First-principles data

Within r2SCAN, an O atom (bonded to 1 In, 2 Ga and 2 Zn; 3.69 Å from the defect) at an O vacancy (charge +2; the missing O was bonded to 1 In and 2 Zn; nearest metals Zn at 1.9 Å, Zn at 2.3 Å, In at 2.4 Å, Zn at 3.3 Å and In at 3.3 Å) in amorphous InGaZnO4 generated with a cooling rate of 270 K/ps (remark: such values missed their lab check; a learned potential made the glass) is found to have a ¹⁷O quadrupole coupling C_Q (eQV_zz/h) of 2.93 MHz and an electric field gradient asymmetry parameter of 0.66.